Calculated properties

## lead tin fluoride (Pb₂SnF₆) [Aem2]
r2SCAN results
calculated smallest direct band-gap energy E_g,dir: 3.96 eV
calculated fundamental gap including spin–orbit effects: 3.54 eV

## potassium silver telluride (KAgTe) [P4/nmm]
HSE06 results
calculated smallest direct band-gap energy E_g,dir: 1.66 eV